First-principles data

DFT-PBEsol predicts that the (100) surface of lanthanum zinc arsenide (LaZnAs2) [P4/nmm, No. 129] (4.1 Å film) has a surface energy of 0.81 J/m2. hybrid DFT (HSE06) predicts that Au2AgZn4 [R-3m] has a theoretical band gap of 0.00 eV. HSE06+D3(BJ) predicts that Ga2SeS [P2/m] has a theoretical smallest direct gap of 2.063 eV and a hole mass (harmonic mean over directions) of 0.382 m_e. BLYP gives manganese hafnium antimonide (MnHfSb2) [P-3m1, No. 164] a net magnetic moment of 0.84 μB/atom. r2SCAN+rVV10 predicts that gold copper silicide (AuCuSi) [F-43m, No. 216] (remark: doubtful) has a density of states within about 0.4 eV of the Fermi level of 0.374 states/eV per atom. DFT-PBEsol predicts that Pt3CuAl8 intermetallic [C2/m, No. 12] has a density of states within about 0.4 eV of the Fermi level of 0.368 states/eV per atom. DFT-PBEsol gives the (010) surface of Y6BSe3S2 [C2/m, No. 12] (17.6 Å film) a work function of 2.70 eV. hybrid DFT (HSE06) predicts that AgYSeTe [C2/m, No. 12] has a theoretical band gap of 2.29 eV. HISS predicts that a sheet of La2GeI2 [R-3m, No. 166] (2 layers) has an ionization energy of 5.32 eV. DFT-PBEsol gives the (100) surface of CaAg3In intermetallic [I4mm, No. 107] (10.3 Å film) a work function of 3.71 eV. DFT-PBEsol predicts that the (11-20) surface of Zn3Mg2SSe4 [R3m, No. 160] (6.0 Å film) has an ionization energy of 5.82 eV. MS1 gives ZrIrCuAl intermetallic [F-43m, No. 216] (remark: doubtful: it includes the strain energy of another functional's geometry) a formation energy of -0.69 eV/atom. DFT-PBEsol gives the (010) surface of strontium hafnium lead oxide (Sr2HfPbO6) [P21/c, No. 14] (5.9 Å film) an electron affinity of 3.35 eV. DFT-PBEsol predicts that Fe5Ni3 intermetallic [Cmmm, No. 65] has a lattice constant a of 6.948 Å, a lattice constant b of 7.151 Å and a lattice constant c of 3.493 Å. HSE03 gives the point defect Zn_{Al} in Ti3Al intermetallic [I4/mmm, No. 139] (1 in 9) a density of states within about 0.4 eV of the Fermi level of 0.772 states/eV per atom. CHGNet 0.3.0 (machine-learned potential) gives the (010) surface of Ta2VO6 [C2/m] (5.6 Å film) a surface energy of 0.67 J/m2.